{"formula": "α-cristobalite SiO2(101) with a single-silanol density of 4.9 nm⁻²", "case": "band of the C-C stretch of CH bonded to two C and Hf (mixed with the bend of CH bonded to two C and Hf; the 2nd highest in wavenumber of 3 such; 6 modes per cell) at the reacting site after the step O-H* + Hf(MeCp)2Me(OMe) → O-Hf(MeCp)2Me* + MeOH, cell area 1.6 nm²", "xc": "GGA-PBEsol", "remark": "the product may have lower forms", "mean bond length ⟨r⟩ of the stretching bonds [Å]": 1.419}